Computed values

PET-OMat-S (machine-learned potential) predicts that MnFe2Al4 (R-3m) (at 15 GPa) has a volume of 12 Å³ per atom.
PBEsol gives ordered Cd$_{0.2}$Mg$_{0.8}$Se$_{0.6}$Te$_{0.4}$ (Cm) a VRH shear modulus G of 13.70 GPa, a Young's modulus (Voigt–Reuss–Hill average) of 37.17 GPa, an isotropic Poisson ratio (VRH) of 0.356, an aggregate compressional wave velocity V$_{P}$ of 3.912 km/s and a transverse sound velocity v$_{t}$ of the polycrystalline aggregate of 1.848 km/s.
SCAN predicts that Mo3GeSi5 (I4mm) (+2% biaxial strain in the (110) plane) has a DOS within ~0.2 eV of E$_{F}$ of 0.078 states/eV per atom.
r2SCAN gives Cu$_{4}$As$_{6}$N$_{12}$O (I$\bar{4}$3m) (at 3 GPa) a lattice parameter a of 8.327 Å, a crystallographic density D$_{x}$ of 5.107 g cm⁻³, an average nearest-neighbor distance of 1.830 Å, a shortest N nearest-neighbour distance of 1.780 Å, a first-shell N bond distance (max.) of 2.008 Å and a ΔV/V of -2.208 %.